Computed values

surface reaction CH2C(C)C(C)CH2O(ads) + O(ads) → CH2C(C)C(C)CHO(ads) + OH(ads) on Ru(0001) / optB88-vdW//rev-vdW-DF2 (remark: the same calculation in rev-vdW-DF2 missed its lab check) / ETS − EIS, with the reactants adsorbed separately as the initial state: 1.81 eV
conversion of Al(CH3)* + H* to Al* + CH4* over the molybdenum (110) surface / r2SCAN+rVV10//rev-vdW-DF2 (remark: the same calculation in rev-vdW-DF2 missed its lab check; only an estimate, as no saddle converged) / ETS − EIS, with the reactants adsorbed separately as the initial state: 1.38 eV